Simulation summary

Q: What does r²SCAN give for tetragonal AgMg14Sn in P4/mmm?
A: The average Bader volume per Mg atom is 17.0 Å³, the average Bader volume per Ag atom is 57.6 Å³ and the average Bader volume per Sn atom is 55.4 Å³.